{"compound": "bare TiSi2 (001) substrate (C54 phase)", "system": "surface Ti atom (bonded to 8 Si, and to C of the adsorbate; level with the adsorbate-free surface's top heavy atom) beside reacted GaEt3 (split into C4H10Ga (on Si and Ti) and C2H5 (on Si and Ti)), surface coverage 0.64 nm⁻²", "method": "r2SCAN ΔSCF on r2SCAN+rVV10 geometries", "remark": "its lab check passed, but had no case like this; the thin slab distorts; the surface is metastable, as it has a lower form; its calibration, in a metal, may not carry over; other products may be lower", "EB(Ti 2p3/2) (EF = 0, calibrated to one experimental line) [eV]": 453.75}
{"compound": "bare TiN(100)", "system": "surface Ti atom (bonded to 5 N, and to F of the adsorbate; level with the adsorbate-free surface's top heavy atom; Ti-N 2.03 to 2.24 Å, Ti-adsorbate F 2.03 Å; one of 2 alike) beside intact adsorbed WF6, coverage 0.86 per nm²", "method": "r2SCAN ΔSCF on r2SCAN+rVV10 geometries", "remark": "its lab check passed, but had no case like this; its calibration, in a metal, may not carry over", "EB(Ti 2p3/2) (EF = 0, calibrated to one experimental line) [eV]": 455.09}